Calculated properties

Calculations on Ge-doped stepped Mo(321) (one dopant atom on the Mo site 2.3 Å below the surface) with r2SCAN+rVV10 on rescaled rev-vdW-DF2 geometries (remark: the same calculation in rev-vdW-DF2 missed its lab check on pure metals) yield a ΔE$_{sub}$ (Ge from Ge(s), Mo to Mo(s)) of 0.18 eV and an impurity segregation energy, E(this site) − E(same site type 4.0 Å deep) of 0.11 eV.
With rev-vdW-DF2, we obtain for a parallel bilayer of InSe sliding from AbbA BccB to AbbA CaaC stacking (at +4% biaxial strain, sites lettered from the bottom, anions in capitals) (remark: not checked against measurements) a cell parameter a (kept at the isolated-layer value, including the applied strain) of 4.196 Å, a change in the electrostatic potential discontinuity, top-side minus bottom-side vacuum of -46.5 mV, a switchable P_2D (half the absolute change in vertical dipole per area) of 0.206 pC/m, a monolayer C$_{11}$^2D of 39.4 N/m and a monolayer C$_{12}$^2D of 7.1 N/m.
With r2SCAN+rVV10, we obtain for Mo(CO)6 adsorbed on a full inhibitor layer of pyrrole (bound by pyrrole → C4H4N* + ½ H2; 4.7 per nm²) on bare W(110) (1.48 nm² cell) a closest O···H contact, O of the molecule to H of an inhibitor of 2.44 Å, a vertical distance of the precursor's Mo above the undisturbed layer's highest heavy atom of 1.8 Å and a Q$_{Bader}$(adsorbate) of -0.05 e.
Calculations on a pair of neutral Ca and Hf atoms in vacuum (lowest-energy electronic solution found, vs. two non-interacting atoms) with scalar-relativistic Hartree-Fock (remark: not checked against measurements; lacks spin-orbit coupling, which matters here) yield an interaction energy ΔE$_{int}$ at 2.8 Å of 0.320 eV.
Calculations on an H atom (neighbours Zn at 1.78 Å (which has 3 O), In at 1.83 Å (4 O), In at 2.32 Å (5 O); nearest O at 2.67 and 2.67 Å) at an O vacancy holding two H (charge +2; as one H on metal and a hydroxyl; the missing O was bonded to 3 In and 1 Zn; nearest metals In at 1.8 Å, Zn at 2.0 Å, In at 2.4 Å, In at 2.6 Å and Ga at 3.5 Å) in amorphous-phase InGaZnO$_{4}$ with HSE06 on r2SCAN geometries (remark: such values missed their lab check, which had only other elements; a learned potential made the glass; includes a lasting rearrangement of the glass) yield a ²H NMR quadrupolar coupling parameter C_Q of 0.048 MHz and a η$_{Q}$ of 0.80.
With harmonic transition-state theory on r2SCAN+rVV10//rev-vdW-DF2, we obtain for the reaction Ti(NH2)(HI)I* → Ti(NH2)I* + HI* on N/Ti-terminated TiN(100) (remark: the same calculation in rev-vdW-DF2 missed its lab check on barriers) a log10 k$_{f}$(200 °C) in s⁻¹ of 11.2, a log10 k$_{f}$(300 °C) in s⁻¹ of 11.6, a log10 k$_{f}$(400 °C) in s⁻¹ of 11.8 and a log₁₀(k_−1/s⁻¹), reverse step, per site with θ = 1 for each reacting adsorbate, T = 300 °C of 13.0.
Calculations on gallium at the Σ7 (321)[-111] symmetric tilt grain boundary in fcc aluminum (1 solute atom per 1.19 nm²) with DFT-r2SCAN (remark: not checked against measurements) yield a free surface segregation energy E$_{seg}$ (bulk Al substitutional reference, most stable site on either fracture surface, exothermic negative) of -0.55 eV.
With harmonic transition-state theory on RPBE//rev-vdW-DF2, we obtain for the reaction Al(hfac)(CH3)2* → Al(hfac)(CH3)* + CH3* on Ru(0001) (hfac: hexafluoroacetylacetonate) a log₁₀(k_−1/s⁻¹), reverse step, per site with θ = 1 for each reacting adsorbate, T = 300 °C of 3.9 and a log10 of the probability of reaction per surface impingement from the gas at 300 °C of -10.3.
Calculations on wurtzite-structure AlN containing 16.7 at.% magnesium and 16.7 at.% silicon relative to total cations (film orientation (0001), 0% biaxial strain, single quasi-random Al$_{32}$Mg$_{8}$Si$_{8}$N$_{48}$ supercell, mono-domain) with DFT-PBEsol (remark: the same calculation in r2SCAN+rVV10 missed its lab check) yield an effective piezoelectric coefficient d$_{33}$,f of a clamped film along the film normal of 4.72 pm/V.
With harmonic transition-state theory on r2SCAN+rVV10//rev-vdW-DF2, we obtain for the reaction Cu(cyclo[CCH2CH2CHCHCH2CH2CH])(hfac)* → Cu(hfac)* + cyclo[CCH2CH2CHCHCH2CH2CH]* on Al-terminated θ-CuAl2(001) (hfac: hexafluoroacetylacetonate) (remark: the same calculation in rev-vdW-DF2 missed its lab check on barriers; the saddle has no imaginary mode on a rigid slab) a log₁₀(k_−1/s⁻¹), reverse step, per site with θ = 1 for each reacting adsorbate, T = 300 °C of -2.3.
Calculations on a bilayer of α-In2Se3-type Ga2S3 (fourfold side down) in AbBcA CbBaC stacking (stacking written from the bottom layer up, anion sites capitalized) with HSE06-D3(BJ) on r2SCAN+rVV10 geometries (remark: not checked against measurements) yield a potential step (top vacuum minus bottom vacuum) of -3316.8 mV.
Calculations on (001)-oriented polar orthorhombic Hf$_{0.5}$Zr$_{0.5}$O$_{2}$ (space group Pca2_1) between short-circuited titanium-terminated TiC(111) electrodes (8 cation monolayers, chemically ordered, rocksalt TiC epitaxially strained to the ferroelectric, atomically sharp interfaces, monodomain, P referenced to the Fm-3m fluorite phase) with r2SCAN+rVV10 (remark: this method missed its lab check; includes any change in the interface's bonding) yield a change in electron Schottky barrier height on polarization reversal (P away from minus toward the electrode) of 0.26 eV, a ferroelectric modulation of the electron barrier height after scaling to a thick film (polarisation away from minus towards the electrode) of 0.29 eV and an effective screening length of the electrodes of 0.024 Å.